Computed values

| crystal | system | functional | remark | result |
|---|---|---|---|---|
| V_Ge near the interface of HfO2 over SiO2 on Si0.75Ge0.25(001) biaxially strained to Si | 1.7 Å into the Si0.75Ge0.25 from interface 4, the lower (001) face of Si0.75Ge0.25 against SiO2, at a site bonded to 4 Si | HSE06 | one site in one model; one charge is only metastable; the defect moves or rebonds away from this site; its rebonding leaves an atom further out short of a bond; not converged with the cell's size; this method missed its lab check | transition level above valence band of Si0.75Ge0.25 (+2/+1) -0.24 eV; transition level below conduction band of Si0.75Ge0.25 (+2/+1) 1.15 eV; transition level above valence band of amorphous HfO2 (+2/+1) 3.26 eV; transition level below conduction band of amorphous HfO2 (+2/+1) 2.30 eV; transition level above valence band of amorphous SiO2 (+2/+1) 3.83 eV; transition level below conduction band of amorphous SiO2 (+2/+1) 3.65 eV |
| a Si vacancy near the interface of SiO2 on Si0.75Ge0.25(110) strained to Si | 2.9 Å into the Si0.75Ge0.25 from interface 1, at a site bonded to 2 Ge + 2 Si | HSE06 | one site in one model; includes a wider rearrangement of the stack; its rebonding leaves an atom further out short of a bond; not converged with the cell's size; this method missed its lab check | transition level above valence band of Si0.75Ge0.25 (0/-2) 0.74 eV; transition level below conduction band of Si0.75Ge0.25 (0/-2) 0.15 eV; transition level above valence band of amorphous SiO2 (0/-2) 4.56 eV; transition level below conduction band of amorphous SiO2 (0/-2) 2.91 eV |